Task: estimate the r2SCAN meta-GGA result for TiPd3Pt6 (P21/m).
Answer: volume 15.1 Å^3/atom

Q: What does r2SCAN meta-GGA give for Ac1 F6 H2 Rb1 (C2/c, no. 15)?
A: The volume is 13.8 Å^3/atom.